Q: What does ωB97M(2)//PBE0-D3(BJ) give for the gas-phase reaction SnH3(OMe) → SnH4 + HCHO (remark: not checked against measurements)?
A: The enthalpy of reaction at 298 K is 97.0 kJ mol⁻¹.